Computed values

Task: estimate the DD-PBE0 on HSE06 geometries result for an interstitial H atom next to Hf-site Ca in monoclinic HfO$_{2}$ [P2$_{1}$/c, no. 14] (charge 0, spin 1/2, about C1 symmetry, nucleus: Hf with 7 O at 2.04 to 2.24 Å, 3.45 Å from the atom with the most spin, mean of 2 alike) (remark: this charge is never the stable one).
Answer: spin-up minus spin-down electron count in the atom's Voronoi cell -0.003 electrons

Q: What does r²SCAN on HSE06 geometries give for an interstitial O atom next to Si-site Ti in 4H-CSi (4H polytype, charge -1, spin 1/2, on the quasi-cubic site of Si, about Cs symmetry, nucleus: C with 4 Si at 1.87 to 1.89 Å, 3.5 Å from the atom with the most spin, mean of 2 alike) (remark: this charge is never the stable one; sensitive to the k-mesh)?
A: The spin-up minus spin-down electron count in the atom's Voronoi cell is 0.019 electrons.

Q: What does r²SCAN on HSE06 geometries give for substitutional Te next to substitutional Bi in Si (charge 0, spin 1/2, about C3v symmetry, nucleus: Si with 4 Si at 2.35 to 2.36 Å, 3.87 Å from the atom with the most spin, mean of 3 alike) (remark: probably depends on the cell's size)?
A: The spin-up minus spin-down electron count in the atom's Voronoi cell is 0.011 electrons.